Simulation summary

Q: What does r2SCAN+rVV10 give for Fm3̄m MnO (100) with a Fm3̄m ZrN (100) overlayer?
A: The shortest nearest-neighbor distance across the interface is 2.19 Å and the interface dipole Δ is -0.14 eV.